DFT results

r2SCAN run on Th2CN in R-3m finished: resistivity ρ at 300 K = 26.0 μΩ·cm
PBEsol run on Sc2Mg2Ag in I4/mmm finished: resistivity ρ at 300 K = 32.6 μΩ·cm